We ran LDA on Ti2TaRu6Al3 (space group P-3m1) and found that its density of states within about 0.4 eV of the Fermi energy is 0.687 states/eV per atom.
We ran GGA-PBEsol on sulfur on the selenium site (SSe) (6-fold site) in tetragonal ZrSc6Se8 (space group #139) (substituted fraction x = 1/16) and found that its substitutional energy is -0.77 eV.
When a neutral interstitial helium atom (He_i) in double perovskite FeCa2SbO6 (40-atom supercell) is calculated with r2SCAN+rVV10 (remark: not the ground state), the net spin magnetisation per cell is 20 μ_B and the largest local spin magnetic moment μ_spin is 4.059 μ_B.
We ran r²SCAN on the (1 0 0) surface plane of monoclinic AlCu3Pt4 (space group #12) (3.9 Å thick) and found that its electron work function is 5.22 eV.